Computed values

r2SCAN run on HoOsIrP2 [P4/nmm, tetragonal] (remark: 4f moments left out) finished: net moment = 0.00 μB per atom